First-principles data

Mg3Ga3N5 (P2/m, no. 10)
functional: DFT-r2SCAN
r2SCAN starting-point direct band gap: 1.60 eV

K2Cu3S2Br (R-3m)
functional: DFT-r2SCAN
r2SCAN starting-point direct band gap: 1.66 eV